DFT-PBE predicts that orthorhombic Ca2ScTaO6 (Pmm2) has a formation energy of -3.09 eV per atom. MACE-MPA-0 (machine-learned potential) predicts that Zn2HfSnO6 (P21/c) (+1.5% biaxial strain in the (010) plane) has an energy relative to the unstrained cell of 4.899 meV/atom and a mean in-plane stress, positive in tension of 4.472 GPa. MACE-MPA-0 (machine-learned potential) predicts that OsCaO$_{2}$Se (P4/mmm) (at 12 GPa) has a volume of 14.5 Å³ per atom. DFT-PBEsol gives Ga$_{2}$InB$_{2}$P$_{5}$ (I-4m2) a volume of 17.2 Å³ per atom.